tantalum aluminum germanide TaAlGe (space group Cmcm), at the lattice parameters of HfAlGe by vdW-DF-cx => DOS within ~0.2 eV of EF 0.318 states/eV per atom
CuSnZn2O4 (space group Imm2), at 4 GPa by TASK => DOS within ~0.2 eV of EF 0.281 states/eV per atom